{"compound": "bare amorphous InGaZnO₄ substrate", "system": "surface Ga atom (bonded to 4 O, and to Cl of the adsorbate; 1.8 Å below the adsorbate-free surface's top heavy atom) beside intact adsorbed SiHCl3, 0.86 nm⁻² coverage", "method": "PBEsol ΔSCF on r2SCAN+rVV10 geometries", "remark": "its lab check passed, but had no case like this; one small patch, and a learned potential made the glass; partly dissociated, with a bond stretched by over 18%; its calibration, in a metal, may not carry over; at best metastable, as a reacted form is lower", "Ga 2p3/2 XPS peak position on a binding-energy scale zeroed at the adsorbate-free surface's vacuum level and calibrated with one measured line [eV]": 1122.87}